Calculated properties

HSE06 with independent particles run on Na2AuP (Cmcm, orthorhombic), wavelength: 589 finished: absorption coefficient at 589 nm on HSE06's bands = 26.93 per μm, electronic permittivity by independent particles on HSE06's bands = 9.47